Computed values

Within HSE06, Rh on Al's site in α-Al2O3 (R-3c) (net spin 0 μB at charge 0 and 1 μB at charge -1) is found to have an acceptor ionization energy (1−/0) of 5.34 eV and a trap depth E_c − E_t (1−/0) of 2.77 eV.
2H-MoSe2 (P63/mmc) with Re on 2% of the Mo sites (3.2×10²⁰ cm⁻³) (bulk layered crystal, periodic array of neutral dopants, at the undoped r2SCAN+rVV10 lattice, no spin-orbit coupling) was studied in TASK on r2SCAN+rVV10 geometries (remark: not checked against measurements; its carriers are neither clearly free nor bound), where its energy of the conduction valley at 0.25 of the way from K to H relative to the band edge (undoped host) equals 0.032 eV, its depth of the valence valley at K below the valence band edge (undoped host) equals 0.330 eV and its change on doping in the depth of the valence valley at K below the valence band edge equals -0.004 eV.